Compound & Case & Functional & Remark & Result \\
\hline
bare TiN(100) & reaction NMe3 → C3H8N* + H* (by C-H scission, on the surface's metal atoms; NMe3 = trimethylamine), 1.16 nm² cell & RPBE//r2SCAN+rVV10 & not checked against measurements & reaction energy to the adsorbed products, relative to the separated reactants 1.13 eV \\
the reaction HCO* → CH* + O* on Ir(211) & - & optB88-vdW//rev-vdW-DF2 & not checked against measurements & Δ$_r$E for separately adsorbed species -0.35 eV \\
clean W(110) surface & reaction [C4H3N]H* + Hf(NMe2)4 → [C4H3N]Hf(NMe2)3* + HNMe2 (Hf(NMe2)4 = tetrakis(dimethylamido)hafnium) at a full inhibitor layer of pyrrole (bound by pyrrole → C4H4N* + ½ H2; 4.7 per nm²), 1.48 nm² cell & optB88-vdW//r2SCAN+rVV10 & not checked against measurements & reaction energy to the adsorbed products, relative to the separated reactants -0.35 eV; net reaction energy with reactants and products at infinite separation 0.30 eV \\
dissociation step *Mo(C$_6$H$_6$)$_2$ → *Mo(C$_6$H$_6$) + *C$_6$H$_6$ on the (321) facet of Mo & - & r2SCAN+rVV10//rev-vdW-DF2 & this method puts whole depositions too far uphill & Δ$_r$E for separately adsorbed species -1.30 eV \\